DFT results

CGeSiSn [R3m, no. 160] by PBE -> DOS near E_F (about ±0.2 eV) 0.041 states/eV per atom